DFT results

Calculations on the (11-20) face of ordered Ge0.5Si0.5C in R3m, rhombohedral (7.9 Å film) with DFT (PBE) yield an electron work function of 4.64 eV.

Calculations on the (010) surface of HfZr2N3 in Immm (6.8 Å film) with DFT (LDA) yield an electron work function of 2.54 eV.

Calculations on a (010) film of ordered Ta0.25Nb0.75Ru (about 12 Å thick (on the ordered crystal's own axes), with W for the outermost Nb) with DFT (r2SCAN) yield an electron work function of 4.85 eV.

Calculations on a sheet of GeMoTe3 with DFT (PBE) (remark: not the ground state) yield an electron work function of 4.91 eV.

With PBE+D3(BJ), we obtain for the (010) surface of orthorhombic Sr2Si in Pnma (7.7 Å film) an electron work function of 2.14 eV.

Calculations on the (11-20) surface of Ru2Ni in P-3m1 (6.6 Å film) with DFT (PBEsol) yield an electron work function of 4.58 eV.

With DFT (r2SCAN), we obtain for the (100) face of rutile WO2 (12.5 Å film) an electron work function of 5.93 eV. Experimentally, WO2 (P21/c) has a work function of 4.95 eV.

Calculations on the (110) face of RuIr in P4/mmm, tetragonal (9.5 Å film) with DFT (PBEsol) yield an electron work function of 5.33 eV.

With DFT (r2SCAN), we obtain for a neutral Te vacancy defect (site 4 of 6) in a sheet of Bi2InSbTe6 (20-atom cell) an electron work function of 4.52 eV.

Calculations on a (10-10) film of Zr (about 11 Å thick, with Nb for the outermost Zr) with DFT (PBEsol) yield an electron work function of 4.29 eV.

With PBE+rVV10L, we obtain for a substitutional Se impurity at the I site in a sheet of In2SbI (25% Se) (remark: doubtful) an electron work function of 4.73 eV.

With RPBE, we obtain for a (111) film of Ni3Ga (about 8 Å thick, with Ge for the outermost Ga) an electron work function of 4.34 eV.

Calculations on a (0001) film of Pt2Rh (about 14 Å thick ({111} on the underlying cubic axes)) with DFT (PBEsol) yield an electron work function of 5.71 eV.

With DFT (PBE), we obtain for the (110) face of ordered Zr0.5Ti0.5Si2 in F222, orthorhombic (6.4 Å film) an electron work function of 3.96 eV.

Calculations on a sheet of ordered GeS0.5Se1.5 with DFT (PBE) (remark: doubtful) yield an electron work function of 5.48 eV.

Calculations on the (100) surface of TiTa in Cmmm (9.7 Å film) with DFT (PBEsol) yield an electron work function of 3.57 eV.

Calculations on the (001) face of TaP4 in C2/c, monoclinic (11.1 Å film) with DFT (PBEsol) yield an electron work function of 4.90 eV.

Calculations on a (110) film of RhAl (about 8 Å thick, with Zr for the outermost Al) with DFT (PBE) yield an electron work function of 3.97 eV.

With WC, we obtain for the (110) face of clausthalite (PbSe) (6.6 Å film) an electron work function of 4.30 eV.

With DFT (PBEsol), we obtain for a (10-10) film of Ag3In (about 8 Å thick, with Sn for the outermost In) an electron work function of 4.21 eV.

Calculations on a substitutional Sb impurity at the Te site in a sheet of MoTe2 (12.5% Sb) with DFT (PBE) (remark: doubtful) yield an electron work function of 4.74 eV.

With DFT (PBEsol), we obtain for the (110) surface of Pt2Mo-type VNi2 in Immm (10.2 Å film) an electron work function of 4.97 eV.

With DFT (r2SCAN), we obtain for a neutral O vacancy in a sheet of IrO2 (36-atom cell) (remark: doubtful) an electron work function of 6.71 eV.

Calculations on the (11-20) face of AuCuSn2 in P-3m1, trigonal (4.2 Å film) with DFT (PBE) yield an electron work function of 4.33 eV.